Calculated properties

Task: estimate the ωB97X-D3(BJ) result for the homogeneous gas-phase protolytic reaction between WOF₄ and N₂H₄ producing WO(NH₂NH)F₃ and HF.
Answer: first reactant's reacting W–F bond length 1.85 Å, Mayer bond order of the reacting W-F bond in the first reactant 1.02, Hirshfeld charge of W in the first reactant 1.01 e, H–N bond length (reacting bond, second reactant) 1.02 Å and Mayer bond order of the reacting H-N bond in the second reactant 0.99

Task: estimate the ωB97M-V//ωB97X-D3(BJ) result for Br atom loss from gas-phase BH₂Br⁻ to give BH₂⁻ (remark: not checked against measurements; a ground state's spin is unsure).
Answer: ΔE_diss(0 K) 4.49 eV

Task: estimate the r²SCAN ΔSCF on r²SCAN+rVV10 geometries result for an N atom (in C7H13N2Zr; bonded to 2 C and Zr) of the adsorbed product of the step O-Zr(C5H5)(NMe2)2* + NH3 → O-Zr(C5H5)(NH2)(NMe2)* + HNMe2 (earlier: ZrCp(NMe2)3 binds at O-H and loses NMe2 as HNMe2) on α-cristobalite SiO₂ (101) with silanol number αOH = 4.9 nm⁻² (single silanols) (coverage 0.61 per nm²) (remark: its lab check passed, but had no case like this; the product may have lower forms).
Answer: N 1s binding energy (referenced to the vacuum level of the adsorbate-free surface, calibrated to one measured line) 403.47 eV

Q: What does r²SCAN-D4//ωB97X-D3(BJ) give for the gas-phase dissociative ionization e⁻ + HfF(NMe2)3 → Hf(NMe2)3⁺ + F + 2 e⁻ (remark: not checked against measurements)?
A: The thermodynamic energy threshold E_thr at 0 K is 12.29 eV.

Task: estimate the r2SCAN meta-GGA result for an In atom (bonded to 5 O at 2.04 to 2.31 Å) in amorphous InGaZnO₄ quenched at 3 K/ps (defect-free, quenched sample 7) (remark: such values missed their lab check, which had only other elements; a learned potential made the glass).
Answer: ¹¹⁵In quadrupolar coupling constant C_Q 293 MHz and asymmetry parameter of the nuclear quadrupole interaction 0.51

Task: estimate the r²SCAN+rVV10//rev-vdW-DF2 result for the reaction acac* + HI* → Hacac* + I* on Rh(111) (Hacac: acetylacetone (enol), acac: acetylacetonate) (remark: the same calculation in rev-vdW-DF2 missed its lab check; no saddle, as the path falls straight to the products; the slab's lower magnetic state isn't used; the top lies below the separated reactants or products).
Answer: barrier along the proposed path, relative to the separately adsorbed reactants -0.17 eV

Q: What does r²SCAN molecular dynamics give for the recoil ejection of SiCl3 from the surface of (111)-oriented Si slab with one Si-H bond per top atom, to which 3.5 HCl per nm² is then added (kick along the outward normal to the group SiCl3 as a whole, which has 1 Si-Si bond to the surface and whose Si lies 1.10 Å below the highest atom, 1.15 nm² cell at 0 K, one trajectory after a recoil of 3.779 eV)?
A: The largest substrate-atom displacement u_max at the instant the emitted SiCl₃ gets clear is 0.46 Å.

Task: estimate the ωB97M-V//PBE0-D3(BJ) result for the gas-phase reaction Zn(CF3)Cl → Zn(CF3) + Cl.
Answer: DH_298 (bond dissociation enthalpy) 440.7 kJ/mol, ΔG_rxn at 298 K and 1 bar 400 kJ/mol, ΔG_rxn at 500 K and 1 bar 371 kJ/mol and ΔG_rxn at 700 K and 1 bar 342 kJ/mol